At the SCAN+rVV10 level, Ta₃V₃Pt₂ in R32 (remark: doubtful: it includes the strain energy of another functional's geometry) shows an energy of mixing from V3Pt and Ta3Pt in the Pm-3n structure of 17.44 meV/atom.
According to DFT-r2SCAN, the (010) surface of Mo2Si3C5 in Imm2 (7.6 Å film) has a surface energy of 1.41 J/m².